Calculated properties

PBEsol on HSE06 geometries gives an interstitial Ag atom in monoclinic hafnium(IV) oxide (charge +2, spin 1/2, about Ci symmetry, nucleus: Ag with 4 O at 2.07 Å and 2 Hf at 2.59 Å, part of the defect and with the most spin) a Voronoi atomic spin population ρ of 0.365 electrons.